Calculated properties

formula; case; theory; remark; result
low-density a-InGaZnO4 model with ρ = 5.53 g·cm⁻³; "O atom (bonded to 1 Ga and 2 Zn; 2.64 Å from the defect) at an O vacancy holding one H (charge -1; as H on metal; the missing O was bonded to 1 In and 2 Ga; nearest metals Ga at 1.6 Å, In at 2.1 Å, Ga at 2.5 Å, Zn at 3.4 Å and In at 3.5 Å)"; HSE06 on r2SCAN geometries; "such values missed their lab check; a learned potential made the glass; metals trap two of the electrons, and in HSE06 such forms are almost never as stable as charge +1; includes a lasting rearrangement of the glass"; ¹⁷O NMR quadrupolar coupling parameter C_Q 5.67 MHz
low quartz (SiO2); niobium-on-silicon substitution (NbSi), charge 0, spin 1/2, about C2 symmetry, nucleus: O with 1 Si at 1.61 Å and 1 Nb at 1.90 Å, 1.9 Å from the atom with the most spin, mean of 2 alike; HSE06; -; "oxygen-17 hyperfine interaction tensor eigenvalue closest to zero 7.89 MHz; ¹⁷O principal hyperfine coupling constant (middle by magnitude) -8.70 MHz; principal component of A(¹⁷O) with the largest absolute value 10.1 MHz; core spin-polarisation contribution to A_iso(¹⁷O) 2.78 MHz"